When a F_O-H_i pair in baddeleyite-type hafnium oxide (charge +1, spin 1/2, on the O site with 3 Hf at a mean 2.08 Å, about C1 symmetry, nucleus: Hf with 7 O at 2.05 to 2.24 Å, 3.34 Å from the atom with the most spin) is calculated with r²SCAN on HSE06 geometries (remark: this charge is never the stable one), the atomic spin population (Voronoi partitioning) is 0.033 electrons.
When a C_Si-C_i pair in Si (silicon) (charge -1, spin 1/2, about C2v symmetry, nucleus: Si with 4 Si at 2.34 to 2.36 Å, 3.43 Å from the atom with the most spin, mean of 4 alike) is calculated with PBEsol on HSE06 geometries, the atomic spin population (Voronoi partitioning) is 0.029 electrons.
We ran DD-PBE0 on HSE06 geometries on a C_Si-Ge_Si pair in alpha-quartz silica (charge +1, spin 1/2, about C1 symmetry, nucleus: Si with 4 O at 1.61 to 1.62 Å, 3.49 Å from the atom with the most spin) and found that its atomic spin population (Voronoi partitioning) is 0.000 electrons.
When a Mg_Si-Va_N pair in beta-silicon nitride [P63/m] (charge -2, spin 1/2, on the N site with 3 Si at a mean 1.73 Å, about Cs symmetry, nucleus: Si with 3 N at 1.77 to 1.78 Å, 2.95 Å from the atom with the most spin) is calculated with r²SCAN on HSE06 geometries, the atomic spin population (Voronoi partitioning) is 0.284 electrons.
We ran PBEsol on HSE06 geometries on a F_i-O_i pair in 4H-silicon carbide (4H polytype, charge 0, spin 1/2, about Cs symmetry, nucleus: Si with 4 C at 1.85 to 1.89 Å, 1.85 Å from the atom with the most spin, mean of 2 alike) (remark: this charge is never the stable one) and found that its atomic spin population (Voronoi partitioning) is 0.012 electrons.